Simulation summary

compound	space group	theory	formation energy from the elements [eV/atom]
Al1 Si2 Th5	I4/mcm	DFT (r2SCAN)	-0.46